Compound	Symmetry	Functional	Net magnetic moment [μB per atom]
ZnMn2Br6	C2/c	r2SCAN+U+rVV10	0.0
C7H7Cl2CuN7	P-1	r2SCAN+rVV10	0.0
SrMn2O4	Pmmn	r2SCAN+U	0.0
Cs2NaRuF6	Fm-3m	r²SCAN	0.0
Y2CoAl3	R-3m	r²SCAN	0.0
HfCoGa2	I4mm	r²SCAN	0.0
copper(II) tantalate (CuTa2O6)	Imm2	r²SCAN	0.0
V5Rh6Si	Immm	r²SCAN	0.0
Y6AuBi2	P-62m	r2SCAN+rVV10	0.6
LaVON	P4/nmm	r²SCAN	0.0
EuU4N5	R-3m	r²SCAN	0.0
Sc6NiIn2	P-62m	r²SCAN	0.4